{"compound": "Sr₃LaTa₃O₁₂", "space_group": "R3m, rhombohedral", "method": "r2SCAN meta-GGA", "remark": "signs depend on the cell's orientation", "d22 (SHG) [pm/V]": 2.01, "d33 (SHG) [pm/V]": 0.80, "d31 (SHG) [pm/V]": 0.05}